[r2SCAN] (100) Co28Ni surface [I-43m, No. 217]: r2SCAN E_ads(H2S, molecular) = -0.82 eV